We ran MACE-MPA-0 (machine-learned potential) on monoclinic Ca₂ZnCdAsP [Pm] and found that its polycrystalline shear wave velocity is 2.271 km s⁻¹ and its Debye temperature derived from elastic moduli is 261.4 K. We ran CHGNet 0.3.0 (machine-learned potential) on triclinic Ta₃VO₁₀ [P1] and found that its polycrystalline shear wave velocity is 2.391 km s⁻¹ and its Debye temperature derived from elastic moduli is 346.5 K. We ran PET-OMat-S (machine-learned potential) on V3WIr4 [Imm2] and found that its polycrystalline shear wave velocity is 2.533 km s⁻¹ and its Debye temperature derived from elastic moduli is 348.7 K. We ran PET-OMAD-S (machine-learned potential) on cubic VSb₃Rh₁₂ [Im3̄m] and found that its polycrystalline shear wave velocity is 2.986 km s⁻¹ and its Debye temperature derived from elastic moduli is 407.0 K.